Computed values

Q: What does rSCAN give for MoCl6 [P-31m] (at 2 GPa)?
A: The calculated smallest direct gap is 1.091 eV.